First-principles data

According to rev-vdW-DF2, atomic H adsorbed on Ir(111) precovered with 1.2 (Cp) per nm² (1.61 nm² cell) has a Bader charge on the adsorbate (net) of -0.09 e, an adsorption-induced work function shift Δφ of 0.00 eV and a highest harmonic vibrational frequency of the adsorbate of 2103 1/cm.
According to rev-vdW-DF2, Hf(CH2)(CH3)(ads) on HfSi(210) (Si-term., b < c < a) has a Bader charge on the adsorbate (net) of -0.18 e, an adsorption-induced work function change at a coverage of one adsorbate per 1.07 nm² of -0.78 eV and a highest harmonic vibrational frequency of the adsorbate of 2946 1/cm.